## Ge3As2Te6 (space group R-3m, rhombohedral)
rev-vdW-DF2 results
formation energy: -0.05 eV per atom

## Hf6W3Mo2Re6Zn (space group R-3m, rhombohedral)
r²SCAN results
volume: 17.4 Å³ per atom

## ordered Hg0.5Cd0.5Te0.5Se0.5 (space group R3m, rhombohedral)
r2SCAN+rVV10 results
computed band gap: 0.00 eV

## Mg6Se5S (space group C2/m, monoclinic)
HSE06 results
computed least direct gap: 2.89 eV
computed band gap with spin-orbit coupling: 2.65 eV